First-principles data

Formula, Space group, System, Theory, Remark, Result
ordered Hf0.5Zr0.5O2, Pc, "Ag atom occupying a Hf lattice site, ordered alloy, lowest-energy configuration for each charge state", DD-r²SCAN, the supercell may bias an open shell's anisotropy; not checked against measurements, "slope of the formation energy with tensile biaxial strain in the (001) plane (charge -2, Fermi level at the valence band top) -62 meV/%; slope of the formation energy with tensile strain under uniaxial stress along [100] (charge -2, Fermi level at the valence band top) 7 meV/%"
F on O's site in amorphous In-Ga-Zn oxide (In:Ga:Zn = 10:1:1), -, "at an O site originally bonded to In at 2.15 Å, In at 2.15 Å, In at 2.21 Å, In at 2.21 Å", DD-PBE0, a learned potential made the glass; not checked against measurements; one site in one model, transition level below conduction band (+1/-1) -1.63 eV
"hydroxylated rutile SnO2(110), with 4.7 terminal OH and 4.7 bridging OH per nm²", -, "reaction O-H* + ZnCl2 → O-ZnCl* + HCl (first ligand exchange), 1.29 nm² cell", r²SCAN+rVV10, sensitive to the slab's thickness, length of the new Zn-O bond in the product 1.91 Å
bare ruthenium(0001), -, "reaction triazole → C2H3N3* (with its ring open; triazole = 1,2,4-triazole), 1.01 nm² supercell, gas pressure 10 Pa", transition-state theory on optB88-vdW//r²SCAN+rVV10, r2SCAN+rVV10 missed its lab check on sticking probabilities; with estimated vibrations, log10 of the rate constant of the reaction from the adsorbed state in s⁻¹ (250 °C) 9.8
"thermal ALD of CuAl2 on Al-terminated θ-CuAl2(001) from [CuCl]3, then Al(CH3CH(CH2)CH3)3", -, "doses: 10 Pa for 2 s then 100 Pa for 10 s, with 5 s purges", a mean-field microkinetic model on optB88-vdW//rev-vdW-DF2 (worse than guessing on published processes), "this model missed its lab check; growth from the precursor alone may be false; saturation is unsure, as dense layers rebuild the surface; unlimited, CVD-like growth from an endless supply of gas, off the film's composition, with solid C favoured; the amount may depend on the film's assumed reach; the co-reactant alone keeps depositing its own metal", net Al growth per cycle (300 °C) 7.8e+06 atoms/nm²; net Cu growth per cycle (300 °C) 88 atoms/nm²; net Al growth per cycle (400 °C) 7.2e+06 atoms/nm²; net Cu growth per cycle (400 °C) 88 atoms/nm²
Σ75 (7-51)[11-2] symmetric tilt grain boundary in bcc Mo, -, -, RPBE, not checked against measurements, work of separation 3.84 J/m²
N_O in amorphous In-Ga-Zn-O (In:Ga:Zn = 4:2:3), -, "charge -1, as a nitride ion, with N bonded to In at 2.09 Å, Zn at 2.12 Å, In at 2.13 Å, In at 2.15 Å", r2SCAN, a learned potential made the glass, "highest harmonic wavenumber of the defect's atoms, with the host held 646 cm-1; Bader charge of that N -1.55 e"
reaction cyclo[C(CH2CH3)(SiI2)CHCHCHCH]* → cyclo[C(CH2CH3)(SiI)CHCHCHCH]* + I* on Si-terminated NiSi2(111), -, -, rev-vdW-DF2, -, Si-I distance in the transition state (breaking bond) 3.34 Å; magnitude of the transition state's imaginary frequency (rigid slab) 81 cm-1; net Bader charge on the adsorbate in the transition state -1.46 e; zero-point correction to the forward barrier -0.02 eV
Rh(CH2CHCHCH2)(ads) → Rh(CH2CHCCH2)(ads) + H(ads) on the Rh(211) surface, -, -, harmonic transition-state theory on RPBE//rev-vdW-DF2, -, "log10 of the forward rate constant in s⁻¹ (200 °C) 3.7; log10 of the forward rate constant in s⁻¹ (300 °C) 5.3; log10 of the forward rate constant in s⁻¹ (400 °C) 6.4; log10 of the backward rate constant in s⁻¹ (300 °C, per site at unit coverages) 6.4"
"NO adsorbed on W(110), with half a layer of O in threefold hollows (2×1)", -, "coverage 0.88 per nm², intact", rev-vdW-DF2, not checked against measurements, adsorption energy (negative if bound) -2.91 eV
cubic BN, -, "C atom occupying a N lattice site, energetically preferred configuration in each charge state", HSE06, not checked against measurements, transition level above valence band (0/-1) 0.99 eV; pressure coefficient of the transition level's height above the valence band (0/-1) 0 meV/GPa; pressure coefficient of the transition level's depth below the conduction band (0/-1) 3 meV/GPa
cubic BAs, F-43m, "Ga atom occupying a B lattice site, charge state q = 0", HSE06 (partly with r²SCAN force constants) + T-matrix and Boltzmann transport, the same calculation in r2SCAN missed its lab check, threshold defect concentration (lowering the lattice thermal conductivity at 300 K by 10%) 5.1e+17 cm⁻³; threshold defect concentration (lowering the lattice thermal conductivity at 300 K by 50%) 5.7e+18 cm⁻³